{"formula": "HfZrO4", "sg": "Pc", "case": "F on O's site next to Ta on Hf's site, polar orthorhombic phase, Hf and Zr in alternate (001) planes, charge -1, spin 1/2, on the O site with 2 Hf and 2 Zr at a mean 2.19 Å, about C1 symmetry, nucleus: Zr with 6 O at 1.99 to 2.29 Å and 1 F at 2.33 Å, 3.88 Å from the atom with the most spin", "xc": "r2SCAN on HSE06 geometries", "remark": "hardly checked against measurements for such a metal; this charge is never the stable one; the isotropic part lacks core polarization; in a test radical the isotropic part was over 25% off the all-electron value", "anisotropic component (A∥ − A_iso)/2 of the ⁹¹Zr hyperfine tensor [MHz]": -0.81}
{"formula": "monoclinic ZrO₂", "case": "Mo_Zr, charge -1, spin 3/2, about C1 symmetry, nucleus: Zr with 7 O at 2.06 to 2.27 Å, 3.18 Å from the atom with the most spin", "xc": "PBEsol on HSE06 geometries", "remark": "hardly checked against measurements for such a metal; the isotropic part lacks core polarization", "anisotropic component (A∥ − A_iso)/2 of the ⁹¹Zr hyperfine tensor [MHz]": -0.27}